First-principles data

Compound  Symmetry  Case  Method  Result  experiment
orthorhombic PbSnO2  Pma2, no. 28  +1% biaxial strain in the (001) plane  rev-vdW-DF2  a 4.660 angstrom; b 5.619 angstrom; lattice parameter c 5.830 angstrom; mass density 7.787 g/cm3; nearest-neighbor distance averaged over all atoms 2.167 angstrom; shortest Sn nearest-neighbour distance 2.112 angstrom  -
monoclinic Mg2ZnCl6  C2/m, no. 12  -  PBE+D3(BJ)  a 6.223 angstrom; b 10.78 angstrom; lattice parameter c 6.211 angstrom; mass density 2.762 g/cm3; nearest-neighbor distance averaged over all atoms 2.481 angstrom; conventional unit cell angle β 109.5 deg  -
rhombohedral YFe3  R-3m, no. 166  -2% biaxial strain in the (0001) plane  DFT (PBEsol)  a 4.882 angstrom; lattice parameter c 24.18 angstrom; mass density 7.679 g/cm3; nearest-neighbor distance averaged over all atoms 2.516 angstrom; shortest Y nearest-neighbour distance 2.819 angstrom; longest Y bond length in the first coordination shell 3.430 angstrom  unstrained YFe3 (PuNi3 type, R-3m): a = 5.133, c = 24.6 Å
HfVS4  P-6m2  +1.6% biaxial strain in the (0001) plane  PBE+D3(BJ)  a 3.394 angstrom; lattice parameter c 11.65 angstrom; mass density 5.107 g/cm3; nearest-neighbor distance averaged over all atoms 2.471 angstrom; shortest V nearest-neighbour distance 2.419 angstrom; longest V bond length in the first coordination shell 2.419 angstrom  -
SnGe5N8  Pm  +1.2% biaxial strain in the (001) plane  DFT (PBEsol)  a 8.198 angstrom; b 3.174 angstrom; lattice parameter c 8.173 angstrom; mass density 5.342 g/cm3; nearest-neighbor distance averaged over all atoms 1.854 angstrom; shortest N nearest-neighbour distance 1.804 angstrom  -
rhombohedral ordered In0.8Al0.2P  R3m, no. 160  +2% uniaxial strain along [0001]  DFT (PBEsol)  a 4.080 angstrom; lattice parameter c 51.23 angstrom; mass density 4.324 g/cm3; nearest-neighbor distance averaged over all atoms 2.495 angstrom; shortest P nearest-neighbour distance 2.382 angstrom; longest P bond length in the first coordination shell 2.583 angstrom  -
trigonal Ta4WVC6  P3m1, no. 156  -1.2% biaxial strain in the (0001) plane  DFT (PBE)  a 3.091 angstrom; lattice parameter c 15.34 angstrom; mass density 13.48 g/cm3; nearest-neighbor distance averaged over all atoms 2.184 angstrom; shortest V nearest-neighbour distance 2.130 angstrom; longest V bond length in the first coordination shell 2.142 angstrom  -
Ho3Mn4Au4  Fmm2  -  DFT (PBE)  a 10.78 angstrom; b 11.14 angstrom; lattice parameter c 7.711 angstrom  -
trigonal TaWC2  P3m1, no. 156  -  DFT (PBEsol)  a 3.257 angstrom; lattice parameter c 5.722 angstrom; mass density 12.29 g/cm3; nearest-neighbor distance averaged over all atoms 2.023 angstrom  -
orthorhombic ordered Si0.5Sn0.5  Imm2, no. 44  -  DFT (LDA)  a 4.172 angstrom; b 4.221 angstrom; lattice parameter c 17.88 angstrom; mass density 4.645 g/cm3; nearest-neighbor distance averaged over all atoms 2.521 angstrom  -
Ir2Ni6GeSi3  Pm  -  DFT (r2SCAN)  a 5.275 angstrom; b 3.712 angstrom; lattice parameter c 7.219 angstrom; mass density 10.50 g/cm3; nearest-neighbor distance averaged over all atoms 2.316 angstrom; conventional unit cell angle β 90.24 deg  -
tetragonal Bi2RuVO6  P4/mmm, no. 123  -  DFT (PBEsol)  a 5.439 angstrom; lattice parameter c 3.984 angstrom; mass density 9.384 g/cm3; nearest-neighbor distance averaged over all atoms 2.081 angstrom; shortest Bi nearest-neighbour distance 2.719 angstrom; longest Bi bond length in the first coordination shell 2.769 angstrom  -
trigonal TaNbC  P3m1, no. 156  -1% uniaxial strain along [1-100]  DFT (PBEsol)  a 3.081 angstrom; lattice parameter c 4.943 angstrom; mass density 11.60 g/cm3; nearest-neighbor distance averaged over all atoms 2.168 angstrom; shortest C nearest-neighbour distance 2.167 angstrom; longest C bond length in the first coordination shell 2.182 angstrom  -
orthorhombic W2TeO9  Cmmm, no. 65  -  DFT (PBE)  a 7.448 angstrom; b 12.78 angstrom; lattice parameter c 3.831 angstrom; mass density 5.822 g/cm3; nearest-neighbor distance averaged over all atoms 1.917 angstrom; shortest W nearest-neighbour distance 1.915 angstrom  -
cubic Ca2TiReO6  Fm-3m, no. 225  -  DFT (PBEsol)  a 7.758 angstrom; mass density 5.837 g/cm3; nearest-neighbor distance averaged over all atoms 2.095 angstrom  -
trigonal CuInI4  P-3m1, no. 164  -1.2% biaxial strain in the (0001) plane  PBE+D3(BJ)  a 4.041 angstrom; lattice parameter c 26.46 angstrom; mass density 6.088 g/cm3; nearest-neighbor distance averaged over all atoms 2.923 angstrom; shortest Cu nearest-neighbour distance 2.792 angstrom; longest Cu bond length in the first coordination shell 2.794 angstrom  -